According to LDA, the Cu(Pd)⁰ defect (site 2 of 4) in Zr2Pd9Cu [P4/mmm, #123] (24-atom cell, from the pure elements) (remark: doubtful: it includes the strain energy of another functional's geometry) has a formation energy E_f of 0.81 eV.
According to rVV10, the Va(S)⁰ defect in ordered PdTeSe0.5S0.5 [P2_1, #4] (24-atom cell, from the pure elements) has a formation energy E_f of 1.62 eV.